DFT results

formula, system, theory, remark, "energy of the transition state less that on the clean surface, both relative to the gas [eV]"
reaction Co(tmeda)Cl2* → Co(CH3N(CH3)CH2CHN(CH3)CH3)Cl2* + H* on Si-terminated CoSi2(111) precovered with 8.1 H per nm², "1.49 nm² cell, tmeda: tetramethylethylenediamine", rev-vdW-DF2, "this method missed its lab check on clean surfaces' barriers; the layer has a lower arrangement that the search missed; the barrier may be too low, as DFT didn't follow the whole path; the clean surface was searched harder than the layer; the clean surface's value is doubtful", 0.99
the reaction HBr* → Br* + H* on Mo(321) precovered with 7.2 Br per nm², 1.11 nm² cell, r2SCAN+rVV10//rev-vdW-DF2, the same calculation in rev-vdW-DF2 missed its lab check on clean surfaces' barriers; the saddle is mainly another motion than the bond's breaking; the clean surface's value is doubtful, 0.34
reaction Ru(CH2CHCH2)2(cod)* + O* → Ru(CH2CHCH2)2* + cyclo[CH(O)CH2CH2CHCHCH2CH2CH]* on Ru(0001) precovered with 7.5 O per nm², "1.59 nm² cell, cod: 1,5-cyclooctadiene", r2SCAN+rVV10//rev-vdW-DF2, "the same calculation in rev-vdW-DF2 missed its lab check on clean surfaces' barriers; only an estimate, as no saddle converged; the clean surface's cell may differ in width; the clean surface's value is doubtful", 2.38
reaction Al(N(CH3)2)3* → Al(N(CH3)2)2* + N(CH3)2* on Al/Ni-terminated NiAl(110) precovered with 1.2 iPr-dad per nm², "1.64 nm² cell, iPr-dad: 1,4-diisopropyl-1,4-diazabutadiene", RPBE//rev-vdW-DF2, -, 2.04
the reaction RhF6* → RhF5* + F* on Rh(111) precovered with 6.0 CH3 per nm², 1.01 nm² cell, r2SCAN+rVV10//rev-vdW-DF2, the same calculation in rev-vdW-DF2 missed its lab check on clean surfaces' barriers; the search may have missed a lower arrangement of the layer; the slab's lower magnetic state isn't used, -0.47
reaction Ni(cyclo[C(CHCH3)CHCHCHCH])* → Ni* + cyclo[C(CHCH3)CHCHCHCH]* on Ni-terminated δ-Ni2Si(100) (axes b < a < c) precovered with 15.3 Si per nm², surface cell area 1.05 nm², RPBE//rev-vdW-DF2, the saddle has no imaginary mode on a rigid slab; DFT didn't follow the whole path; the saddle is mainly another motion than the bond's breaking; it binds differently on the clean surface, 0.49
HCOOH* → HCO* + OH* on the Ir(111) surface with 1.9 (EtCp) nm⁻² preadsorbed, surface cell area 1.61 nm², RPBE//rev-vdW-DF2, it binds differently on the clean surface; the clean surface's cell may differ in width, 0.19
decomposition of SiH3CH3* to CH3* + SiH3* on t-MoSi2(112) with Si termination and a precoverage of 1.8 C6H6/nm², surface cell area 1.65 nm², r2SCAN+rVV10//rev-vdW-DF2, the same calculation in rev-vdW-DF2 missed its lab check on clean surfaces' barriers; the clean surface was searched harder than the layer; the clean surface's cell may differ in width, 0.32
TaCl(ads) → Ta(ads) + Cl(ads) on TaSi2(10-12) (Si termination) with 15.7 Si nm⁻² preadsorbed, surface cell area 1.53 nm², RPBE//rev-vdW-DF2, "the layer has a lower arrangement that the search missed; the surface itself rearranges; the layer rearranges into a higher form than its reference, and a lower one may exist; the layer is metastable; only an estimate, as no saddle converged; the top lies below the separated reactants or products", -1.44
Cl loss from SiCl2* to give SiCl* and Cl* on the Si-terminated (110) facet of Mo3Si already carrying 8.9 C adatoms per nm², surface cell area 1.35 nm², rev-vdW-DF2, this method missed its lab check on clean surfaces' barriers; the saddle has no imaginary mode on a rigid slab; the surface itself rearranges; may include a further rebuilding of the surface, 0.48
the reaction Si3H8* → SiH3SiH2SiH2* + H* on Ru/Si-terminated CsCl-type RuSi(110) precovered with 7.2 Cl per nm², 0.97 nm² cell, RPBE//rev-vdW-DF2, "the barrier may be too high, as the path starts above the reactants' lowest state; the saddle has no imaginary mode on a rigid slab; the surface itself rearranges; the layer rearranges into a higher form than its reference, and a lower one may exist; the clean surface was searched harder than the layer; the saddle is mainly another motion than the bond's breaking; the top lies below the separated reactants or products", 2.47
WOCl4* dissociation into WOCl3* and Cl* on the Si-terminated (112) surface of tetragonal WSi2 with 12.1 preadsorbed O atoms per nm², surface cell area 1.24 nm², r2SCAN+rVV10//rev-vdW-DF2, "the same calculation in rev-vdW-DF2 missed its lab check on clean surfaces' barriers; the barrier may be far too high, as the path may not begin at the reactant's lowest pose; the surface itself rearranges; the layer rearranges into a higher form than its reference, and a lower one may exist; may include a further rebuilding of the surface; a lower path, on which other bonds change too, may exist; it binds differently on the clean surface; the clean surface's value is doubtful", 1.90